{"compound": "CeCo2Cl8", "space_group": "C2/c", "method": "r2SCAN+U+rVV10", "volume [Å³/atom]": 23.1}
{"compound": "CoPO4", "space_group": "I-4", "method": "r2SCAN+U", "distance to the next valence band of its spin [eV]": 0.20}
{"compound": "C12H12CdN10O2", "space_group": "P21/c", "method": "HSE06", "calculated least direct gap [eV]": 4.37, "calculated band gap with spin-orbit coupling [eV]": 4.37}
{"compound": "Sr-Ag-Ga compound Sr3AgGa2", "space_group": "Cmmm", "method": "r2SCAN", "bulk modulus [GPa]": 33}
{"compound": "La-Pt-Cu-Ga compound LaPt4CuGa2", "space_group": "R-3m", "method": "r2SCAN", "mean Bader charge (La) [e]": 1.67, "mean Bader charge (Pt) [e]": -0.89, "mean Bader charge (Cu) [e]": 0.38, "mean Bader charge (Ga) [e]": 0.76}
{"compound": "magnesium vanadium oxide (MgV8O20)", "space_group": "Pm", "method": "HSE06", "calculated gap of one spin [eV]": 3.03}
{"compound": "thallium mercury chloride (TlHg5Cl11)", "space_group": "C2/m", "method": "r2SCAN+SOC", "valence spin splitting [meV]": 0.00, "valence spin splitting coefficient α [eV Å]": 0.00, "conduction spin splitting [meV]": 0.00, "conduction spin splitting coefficient α [eV Å]": 0.00}
{"compound": "In4GaBi", "space_group": "Immm", "method": "r2SCAN", "plasma frequency [eV]": 5.46, "rms Fermi velocity [×10⁵ m/s]": 8.88, "resistivity times mean free path [×10⁻¹⁶ Ω m²]": 15.7, "lowest plasma frequency [eV]": 4.98, "highest plasma frequency [eV]": 6.17, "resistivity times mean free path along best axis [×10⁻¹⁶ Ω m²]": 13.0}
{"compound": "Ba4Sr4Mg", "space_group": "I4/m", "method": "r2SCAN", "mean Bader basin volume (Ba) [Å³]": 49.2, "mean Bader basin volume (Sr) [Å³]": 63.4, "mean Bader basin volume (Mg) [Å³]": 63.7}
{"compound": "Pu-Au-Bi compound PuAuBi2", "space_group": "P4/nmm", "method": "r2SCAN+rVV10", "sizes of spin moments (with spin-orbit coupling, Pu) [μB]": 4.96}
{"compound": "calcium iridium zinc carbide (Ca2IrZnC)", "space_group": "P4/mmm", "method": "r2SCAN", "shear modulus [GPa]": 46.2, "Young's modulus [GPa]": 116, "Poisson ratio": 0.26, "density [g/cm³]": 5.85, "hydrostatic bulk modulus [GPa]": 70.6, "universal anisotropy index": 3.6}
{"compound": "La-Pt-Zn compound LaPt2Zn", "space_group": "R-3m", "method": "r2SCAN", "formation energy [eV/atom]": -1.00}